DFT results

r²SCAN+D4 run on Co3O4 in Fd-3m finished: elastic tensor component C33 = 321 GPa, elastic tensor component C44 = 110 GPa, elastic tensor component C66 = 110 GPa
DFT-HSE06 run on In4(P2S6)3 in P21/c finished: lattice parameter a = 7.598 Å, b-axis length = 10.601 Å, c-axis length = 18.392 Å, interaxial angle β = 105.82 degrees